DFT results

Calculations on Mg3NiO4 (space group Cmmm) with r2SCANh yield a largest local spin magnetic moment μ_spin of 1.715 Bohr magnetons.
Calculations on a Ta atom occupying a Nb lattice site (site 2 of 3) in Nb5Ir7 (space group Pmm2) (10% Ta) with DFT-r2SCAN yield an a of 2.829 Å, a b-axis lattice constant of 13.70 Å, a c lattice constant of 4.825 Å, an avg. dopant–NN distance (12 neighbors) of 2.821 Å and a ΔV_atom/V_atom of 0.050 %.
With DFT-HSE06, we obtain for CoAg3Zn4(1 1 0) surface (space group P4/mmm) (8.0 Å film) a calculated band gap of 0.00 eV.
With HISS, we obtain for Ti2Rh(1 1 0) surface (space group I4/mmm) (6.4 Å film) a near-Fermi-level density of states (DOS, window half-width ≈ 0.2 eV) of 0.863 states/eV per atom.
With DFT-HSE06, we obtain for BaAl2Ge2(1 0 0) surface (space group I4/mmm) (4.3 Å film) a calculated band gap of 0.00 eV.
With DFT-r2SCAN, we obtain for Sc5BiTe4 (space group Immm) an a of 4.176 Å, a b-axis lattice constant of 5.916 Å and a c lattice constant of 20.90 Å.
With DFT-PBEsol, we obtain for CoNi3Cu3(11-20) surface (space group R3m) (3.7 Å film) a mean nearest-neighbour distance of 2.354 Å, a slab thickness d between the centres of the outermost atoms of 2.436 Å and a shortest interatomic distance d_min of 2.169 Å.
With DFT-PBEsol, we obtain for a neutral Se-on-S antisite in Zn4SSe2Te (space group I-4) (32-atom cell, from the pure elements) a formation energy of 0.24 eV.
With DFT-PBEsol, we obtain for WMoAl2N4 (space group P3m1) a volume of 11.1 Å³ per atom.
Calculations on Fe2NiB (space group Pnma) with DFT-PBEsol yield a volume of 9.3 Å³ per atom.
Calculations on a neutral Ge vacancy (site 1 of 3) in La2Pd3Ge5 (space group C2/c) (40-atom cell) with DFT-r2SCAN yield a near-Fermi-level density of states (DOS, window half-width ≈ 0.4 eV) of 0.344 states/eV per atom.
With DFT-PBEsol, we obtain for NbCoAl (space group Pnma) a Debye temperature Θ_D from the average sound velocity of 322.0 K.
Calculations on the (100) surface of SrZn2InGa (space group I4mm) (8.8 Å film) with PET-OMat-S (machine-learned potential) yield a surface energy per unit area of 0.67 J m-2.
Calculations on a Ta atom occupying a Zr lattice site in ZrNb2CN2 (space group P-3m1) (1 in 4) with DFT-HSE06 yield a near-Fermi-level density of states (DOS, window half-width ≈ 0.4 eV) of 0.318 states/eV per atom.
Calculations on Al substituting for Zn in V2Ir3Zn (space group P4/mmm) (1 in 4) with DFT-r2SCAN yield a near-Fermi-level density of states (DOS, window half-width ≈ 0.4 eV) of 0.795 states/eV per atom.
Calculations on La5TlSe4 (space group I4/m) with SOGGA yield a volume of 28.2 Å³ per atom.